Computed values

Calculations on a hafnium-on-yttrium substitution (HfY) in Mg4LaY in No. 216 (on 1 of 8 sublattice sites) with HSE yield a substitution energy of 1.65 eV.

Calculations on a neutral aluminum monovacancy (VAl) (site 5 of 5) in ordered AlAs0.8Sb0.2 in No. 8 (50 atoms/cell) with HSE12 (remark: doubtful) yield a computed largest eigenvalue gap in the neighborhood of the Fermi level of 0.904 eV and a total spin moment per cell of 3 Bohr magnetons.